First-principles data

With HSE06 (partly with r2SCAN force constants) + T-matrix, we obtain for Cu in an interstitial position (Cuᵢ) in rock-salt MgO (charge state +2, 1 unpaired electron) (remark: not checked against measurements; the defect's scattering is probably a little low; a charged defect's resonance can depend on the cell's size; leaves out scattering by the defect's spin or reorientation; rough, as an atom is too loosely held to be harmonic) a lowest resonance frequency of phonon scattering from scattering phase shifts, sharp and broad resonances alike of 1.5 THz.